formula, symmetry, method, result
Ga2S2Se, I41md, DFT (PBEsol), lowest ω_opt(Γ) (< 0 if imaginary) 51.98 cm⁻¹; average lattice thermal conductivity at 300 K 2.876 W/mK; κ_L perpendicular to c at 300 K 2.937 W/mK; c-axis lattice thermal conductivity at 300 K 2.756 W/mK; mean κ_lat of the monoisotopic crystal at T = 300 K 2.908 W/mK
orthorhombic RbKAlF5, Pmmm, DFT (PBEsol), Debye temperature from elastic constants 294.2 K